Formula; Space group; System; Functional; Remark; Surface energy γ [J m-2]; experimental value
(010) CoCu5Al4 surface; C2/m; 7.9 Å thick film; BEEF-vdW; doubtful: it includes the strain energy of another functional's geometry; 1.35; -
(10-10) Cs2InBiI6 surface; R-3; 5.1 Å thick film; DFT-r2SCAN; -; 0.14; -
(11-20) InGa3PAs3 surface; R3m; 4.0 Å thick film; PET-MAD-S 1.6+D3(BJ) (machine-learned potential); -; 0.64; -
(10-11) Pt2CuIn4 surface; R-3m; 7.4 Å thick film; DFT (LDA); doubtful: it includes the strain energy of another functional's geometry; 0.92; -
(101) RbCo2Se2 surface; I4/mmm; 11.0 Å thick film; DFT-PBEsol; -; 0.62; -
BaRhO6I; P312; (11-20) surface, 5.2 Å film; mBEEF; doubtful: it includes the strain energy of another functional's geometry; 0.71; -
(100) TaWN surface; P4/nmm; 6.1 Å thick film; DFT-r2SCAN; -; 3.61; -
(010) BaSn2Te3 surface; P-1; 20.9 Å thick film; DFT-HSE06; doubtful: it includes the strain energy of another functional's geometry; 0.26; -
Ti2W2C3; C2/m; (110) surface, 8.7 Å film; MACE-MPA-0 (machine-learned potential); -; 3.08; -
ZrAu2Al; P63/mmc; (10-10) surface, 11.5 Å film; DFT-PBEsol; -; 1.93; -
(001) Zr3NbN3 surface; Cmcm; 9.2 Å thick film; DFT-PBEsol; -; 1.75; -
(100) ScFe4As2 surface; P4_2/mnm; 10.4 Å thick film; CHGNet 0.3.0 (machine-learned potential); -; 0.84; -
(11-20) GaAl5 surface; P-6m2; 8.5 Å thick film; DFT-PBEsol; -; 0.97; -
Pd5Au; C2/m; (010) surface, 16.6 Å film; DFT-PBEsol; -; 1.95; -
(11-20) CsYCdBr6 surface; P312; 7.2 Å thick film; DFT-PBEsol; -; 0.10; -
(11-20) wurtzite cadmium monoxide surface; -; 5.4 Å thick film; DFT-r2SCAN; doubtful: it includes the strain energy of another functional's geometry; 0.98; CdO (Fm-3m): mean surface energy 0.5 J/m² (rough surface enthalpy from heat of dissolution of powder, heat of solution calorimetry)
Ag13In2; P-1; (100) surface, 9.9 Å film; TM; doubtful: it includes the strain energy of another functional's geometry; 1.33; -
LaPdNiGe2; P4/nmm; (100) surface, 8.4 Å film; DFT-PBEsol; -; 1.34; -
Ca3Al2Ge4; C2/m; (110) surface, 3.8 Å film; DFT-PBEsol; -; 0.96; -
(100) Ti2NbPd8 surface; C2/m; 13.2 Å thick film; DFT (LDA); doubtful: it includes the strain energy of another functional's geometry; 2.37; -
calcium silicon nitride (CaSiN2); I-42d; (110)-oriented surface, 5.5 Å thick film; DFT-r2SCAN; -; 1.59; -
(11-20) Ga3Al2N2As3 surface; R3m; 5.5 Å thick film; PET-OMAD-S (machine-learned potential); -; 0.49; -
(110) Ag5Ga4 surface; I4/mmm; 21.0 Å thick film; WC; doubtful: it includes the strain energy of another functional's geometry; 0.68; -
lithium aluminium oxide (LiAlO2); I4_1/amd; (110)-oriented surface, 8.2 Å thick film; DFT-r2SCAN; -; 2.20; -